Calculated properties

crystal & symmetry & method & m_e* [m₀] \\
\hline
Zn₂HfPbO₆ & R3 & PBE & 0.27 \\
cubic perovskite CaHfO3 & Pm-3m & rVV10 & 0.38 \\